First-principles data

r2SCAN gives GdNi4Si (space group Cmmm) an electrons per atom (filled shells, Gd 5d) of 2.4, a band centre from the Fermi level (filled shells, Gd 5d) of -2.98 eV, an electrons per atom (filled shells, Gd 4f) of 7.1, a band centre from the Fermi level (filled shells, Gd 4f) of -4.72 eV, an electrons per atom (filled shells, Ni 3d) of 8.9 and a band centre from the Fermi level (filled shells, Ni 3d) of -2.04 eV.
r2SCAN gives Hf5Sn2 (space group Cmcm) a reflectance (450 nm) of 47 %, a reflectance (550 nm) of 51 %, a reflectance (633 nm) of 52 % and a reflectance (650 nm) of 53 %.
r²SCAN+rVV10 gives Cs3Mg2PuBr9 (space group P-3m1) a nearest neighbours (Mg–Br) of 2.65 Å, a nearest neighbours (Pu–Br) of 2.93 Å and a nearest neighbours (Cs–Br) of 3.86 Å.
r2SCAN gives Ti2Nb2GaC3 (space group P63/mmc) a field gradient Vzz (Ti) of 1.61 ×10²¹ V/m², a field gradient's asymmetry (Ti) of 0.00, a quadrupole coupling size (Ti) of 9.61 MHz, a highest NQR line (Ti) of 2.06 MHz, a field gradient Vzz (Nb) of -1.53 ×10²¹ V/m² and a field gradient's asymmetry (Nb) of 0.00.
r²SCAN+rVV10 predicts that CsTl3Se2 (space group C2/m) has an electron density of states mass of 0.77 m_e, an effective density of conduction states at 300 K of 1.7e+19 per cm³, a distance to the next conduction band of 0.26 eV, a hole mass of 1.0 m_e, a hole density of states mass of 1.9 m_e and an effective density of valence states at 300 K of 6.4e+19 per cm³.
r²SCAN+rVV10 shifted to the HSE06 gap gives C3H5F5N2O2V2 (space group P21) an onset of direct absorption at 1 per μm of 4.46 eV, a theoretical onset above band gap of 0.08 eV, an onset of direct absorption at 10 per μm of 7.37 eV, a direct absorption at 589 nm of 0.00 per μm and an efficiency of an ideal solar cell 0.5 μm thick by direct absorption of 0.0 %.
r2SCAN predicts that CaW2Al4 (space group I4/mmm) has a shear modulus of 95.0 GPa, a Young's modulus of 232 GPa, a Poisson ratio of 0.22, a density of 7.08 g/cm³, a hydrostatic bulk modulus of 137 GPa and a universal anisotropy index of 0.17.
r²SCAN+rVV10 gives Sn5Te6 (space group C2/m) a states at the Fermi level per eV per atom of its element (Sn 5s) of 0.23, a states at the Fermi level per eV per atom of its element (Sn 5p) of 0.12, a states at the Fermi level per eV per atom of its element (Te 5s) of 0.014 and a states at the Fermi level per eV per atom of its element (Te 5p) of 0.50.